{"formula": "SiF3N(CH3)2* dissociation to N(CH3)2* and SiF3* on the Si termination of ZrSi2(021) (c < a < b setting)", "xc": "r²SCAN+rVV10//rev-vdW-DF2", "remark": "not checked against measurements", "reaction energy with each species adsorbed separately [eV]": -1.27}
{"formula": "SiHCl3* → SiHCl2* + Cl* over Ni-terminated δ-phase Ni2Si(100) (setting b < a < c) carrying 22.9 Ni atoms nm⁻²", "case": "surface cell area 1.05 nm²", "xc": "optB88-vdW//rev-vdW-DF2", "remark": "not checked against measurements; an adsorbed state may be short-lived; it may split as it lands", "reaction energy with each species adsorbed separately [eV]": -2.06}
{"formula": "AlBrI3* → AlI3* + Br* over the clean Al-terminated D023-ZrAl3(110) surface", "xc": "r²SCAN+rVV10//rev-vdW-DF2", "remark": "this method puts whole depositions too far uphill", "reaction energy with each species adsorbed separately [eV]": -1.20}
{"formula": "reaction Mo((CH3)3CNH)((CH3)3CN)(NH2)* → Mo((CH3)3CNH2)((CH3)3CN)(NH)* on Mo/N-terminated β-Mo2N(001)", "xc": "rev-vdW-DF2", "remark": "this method puts whole depositions too far uphill; the program warned about an electronic state", "reaction energy with each species adsorbed separately [eV]": 0.70}